DFT results

Mo(110) with half a monolayer of O adsorbed at three-fold hollows in a (2×1) pattern, surface Mo atom (bonded to O and 10 Mo, and to C of the adsorbate; 0.9 Å below the adsorbate-free surface's top heavy atom) beside intact adsorbed 1,3-dimethylimidazol-2-ylidene, coverage 0.89 per nm²; RPBE ΔSCF on r²SCAN+rVV10 geometries (remark: its lab check passed, but had no case like this); Mo 3d5/2 binding energy (referenced to the Fermi level, calibrated to one measured line): 228.06 eV; molybdenum 3d5/2 core-electron binding energy shift (ΔCEBE) from the same level in the substrate: 0.16 eV